DFT results

1. zinc-blende Si0.5Ge0.5, (110) slab, H-terminated 5.9 Å slab: PET-MAD-S 1.6 (machine-learned potential) E_surf with the bulk solid and H2 molecules as reference states 0.318 J m⁻²
2. rhombohedral InSbSe3 (R3m, rhombohedral), nanosheet, 2 monolayers: PBE+D3(BJ) average nearest-neighbor distance 2.766 Å, height difference Δz between the highest and lowest atoms 15.84 Å, average layer spacing d_avg 9.274 Å
3. monoclinic Al2B3P5 (Cm, monoclinic): GGA-PBEsol heat of formation -0.28 eV per atom
4. HfZr2N3 (Immm): GGA-PBE DOS within ~0.2 eV of E_F 0.308 states/eV per atom